Calculated properties

| Compound | Symmetry | Method | Density of states within about 0.4 eV of the Fermi level [states/eV per atom] |
|---|---|---|---|
| Ta₂Nb₂MoP₅ | #187 | DFT-r2SCAN | 0.287 |